Simulation summary

β-Si3N4(0001) surface with OH and NH densities of 6.0 and 6.0 nm⁻², respectively, HfCl4 adsorbed on a full inhibitor layer of (dimethylamino)trimethylsilane (bound by SiMe3(NMe2) + H* → SiC3H9* + C2H7N; 2.0 per nm²), 1.50 nm² slab cell, gas phase at 10 Pa | transition-state theory on HSE06-D3(BJ)//r2SCAN+rVV10 (remark: not checked against measurements; the slab has a lower form; with estimated vibrations) | log10 θeq of the intact molecule at 250 °C, neglecting reactions: -9.2
amorphous HfO2 with 6.7 OH per nm², HfCl4 adsorbed on a full inhibitor layer of ethanethiol (bound by EtSH + OH* → C2H5S* + H2O; 3.3 per nm²), 1.19 nm² cell, gas at 10 Pa | transition-state theory on HSE06-D3(BJ)//r2SCAN+rVV10 (remark: not checked against measurements; one patch of a glass that a learned potential made; with estimated vibrations) | log10 θeq of the intact molecule at 250 °C, neglecting reactions: 0.0
bare tungsten(110), tetrakis(ethylmethylamido)hafnium adsorbed on a full inhibitor layer of (dimethylamino)trimethylsilane (bound by SiMe3(NMe2) → SiC5H14N* + ½ H2; 2.0 per nm²), 1.48 nm² slab cell, gas phase at 10 Pa | transition-state theory on r2SCAN+rVV10 (remark: not checked against measurements; with estimated vibrations) | log10 θeq of the intact molecule at 250 °C, neglecting reactions: -9.9
bare ruthenium(0001), bis(cyclopentadienyl)ruthenium adsorbed on a full inhibitor layer of butylphosphonic acid (bound by BuPO3H2 → PC4H10O3* + ½ H2; 5.7 per nm²), less one molecule per cell,, 1.57 nm² slab cell, gas phase at 10 Pa | transition-state theory on optB88-vdW//r2SCAN+rVV10 (remark: not checked against measurements; the reference layer relaxed to a lower form; with estimated vibrations) | log10 θeq of the intact molecule at 250 °C, neglecting reactions: -6.9
methylated amorphous SiO2 with 2.8 Si-CH3/nm² and 1.4 OH/nm² (model of SiOCH), TiBr4 adsorbed, 1.45 nm² slab cell, gas phase at 10 Pa | transition-state theory on ωB97M-V//r2SCAN+rVV10 (remark: not checked against measurements; one patch of a glass that a learned potential made; the slab may have a lower form) | log10 θeq of the intact molecule at 250 °C, neglecting reactions: -8.4
bare Mo(110), tricarbonyl(trimethylenemethane)ruthenium adsorbed on a full inhibitor layer of acetylacetone (enol) (bound by Hacac → C5H7O2* + ½ H2; 3.3 per nm²), 1.54 nm² cell, gas at 10 Pa | transition-state theory on optB88-vdW//r2SCAN+rVV10 (remark: not checked against measurements; with estimated vibrations) | log10 θeq of the intact molecule at 250 °C, neglecting reactions: -8.1
a-Al2O3 slab with 7.2 surface OH per nm², trimethylaluminium adsorbed on a full inhibitor layer of aniline (bound by aniline + OH* → C6H6N* + H2O; 4.5 per nm²), 1.11 nm² slab cell, gas phase at 10 Pa | transition-state theory on ωB97M-V//r2SCAN+rVV10 (remark: not checked against measurements; one patch of a glass that a learned potential made; the slab has a lower form; with estimated vibrations) | log10 θeq of the intact molecule at 250 °C, neglecting reactions: -12.0
bare TiN(100), TiCl4 adsorbed on a full inhibitor layer of aniline (bound by aniline → C6H6N* + ½ H2; 4.5 per nm²), less one molecule per cell,, 1.78 nm² cell, gas at 10 Pa | transition-state theory on optB88-vdW//r2SCAN+rVV10 (remark: not checked against measurements; with estimated vibrations) | log10 θeq of the intact molecule at 250 °C, neglecting reactions: 0.0